Calculated properties

We ran ωB97M-V//ωB97X-D3(BJ) on the gas-phase ion-pair formation e⁻ + Zr(allyl)Cl3 → ZrCl3⁻ + allyl⁺ + e⁻ (remark: not checked against measurements; a ground state's spin is unsure) and found that its thermochemical threshold Eth(0 K) is 9.32 eV.
When the gas-phase dissociative electron attachment e⁻ + ZnCl(OiPr) → Zn(OiPr) + Cl⁻ is calculated with r²SCAN-D4//ωB97X-D3(BJ) (remark: not checked against measurements), the thermochemical threshold Eth(0 K) is 0.87 eV.
When the gas-phase dissociative ionization e⁻ + BMe2F → BMe2 + F⁺ + 2 e⁻ is calculated with B2GP-PLYP-D3(BJ)//ωB97X-D3(BJ) (remark: not checked against measurements), the thermochemical threshold Eth(0 K) is 24.62 eV.
When the gas-phase ion-pair process e⁻ + MoCl(NH2) → MoCl⁺ + NH2⁻ + e⁻ is calculated with B2GP-PLYP-D3(BJ)//ωB97X-D3(BJ) (remark: not checked against measurements), the thermochemical threshold Eth(0 K) is 10.81 eV.
We ran CCSD(T)//ωB97X-D3(BJ) on the gas-phase dissociative electron attachment e⁻ + HNEt2 → CH3CH2NHCH2⁻ + CH3 (parent molecule: diethylamine) (remark: not checked against measurements) and found that its thermochemical threshold Eth(0 K) is 3.79 eV.
We ran r²SCAN-D4//ωB97X-D3(BJ) on the gas-phase dissociative electron attachment e⁻ + SiI(NMe2) → Si(NMe2) + I⁻ (remark: not checked against measurements) and found that its thermochemical threshold Eth(0 K) is -0.01 eV.
We ran r²SCAN-D4//ωB97X-D3(BJ) on the gas-phase dissociative ionization e⁻ + CuCp(NH3) → CuCp⁺ + NH3 + 2 e⁻ (remark: not checked against measurements) and found that its thermochemical threshold Eth(0 K) is 9.01 eV.
We ran B2GP-PLYP-D3(BJ)//ωB97X-D3(BJ) on the gas-phase dissociative electron attachment e⁻ + Nb(NtBu)Cl2 → Nb(NtBu)Cl + Cl⁻ (remark: not checked against measurements) and found that its thermochemical threshold Eth(0 K) is 1.52 eV.
When electron-impact cracking of CClBrI gas to CClBr⁺ + I + 2e⁻ is calculated with B2GP-PLYP-D3(BJ)//ωB97X-D3(BJ) (remark: not checked against measurements), the thermochemical threshold Eth(0 K) is 10.59 eV.
We ran r²SCAN-D4//ωB97X-D3(BJ) on the electron-attachment-induced fragmentation of vapor-phase HfFCl3 into HfFCl2⁻ and neutral Cl (remark: not checked against measurements) and found that its thermochemical threshold Eth(0 K) is 4.17 eV.
We ran PBE0-D3(BJ)//ωB97X-D3(BJ) on the gas-phase ion-pair formation e⁻ + SiCl3(NHtBu) → SiCl2(NHtBu)⁺ + Cl⁻ + e⁻ (remark: not checked against measurements) and found that its thermochemical threshold Eth(0 K) is 7.83 eV.
When the gas-phase ion-pair formation e⁻ + AlH2(SH) → AlH(SH)⁺ + H⁻ + e⁻ is calculated with CCSD(T)//ωB97X-D3(BJ) (remark: not checked against measurements), the thermochemical threshold Eth(0 K) is 9.98 eV.
We ran r²SCAN-D4//ωB97X-D3(BJ) on the gas-phase dissociative electron attachment e⁻ + GeEtCl → GeEt + Cl⁻ (remark: not checked against measurements) and found that its thermochemical threshold Eth(0 K) is 0.62 eV.
When the gas-phase ion-pair formation e⁻ + TaCl2(OMe) → TaCl2⁻ + OCH3⁺ (rearranged) + e⁻ is calculated with B2GP-PLYP-D3(BJ)//ωB97X-D3(BJ) (remark: not checked against measurements; a ground state's spin is unsure), the thermochemical threshold Eth(0 K) is 10.79 eV.
When the gas-phase ion-pair formation e⁻ + RuI2(CO)2 → RuI2(CO)⁻ + CO⁺ + e⁻ is calculated with CCSD(T)//ωB97X-D3(BJ) (remark: not checked against measurements), the thermochemical threshold Eth(0 K) is 12.40 eV.
When the gas-phase dissociative ionization e⁻ + CoH(CO) → Co(CO)⁺ + H + 2 e⁻ is calculated with B2GP-PLYP-D3(BJ)//ωB97X-D3(BJ) (remark: not checked against measurements), the thermochemical threshold Eth(0 K) is 9.85 eV.